First-principles data

Crystal; Space group; Method; Modulus of elasticity in shear [GPa]; Young modulus [GPa]
CoTiO3F; Cc; r2SCAN+U; 83; 218
HfFeAlH; C2/m; r2SCAN; 96; 232
Be4Te3Se; P-4m2; r2SCAN; 45; 110
Sc10Mg2Co7B16; P6/mmm; r2SCAN; 76; 196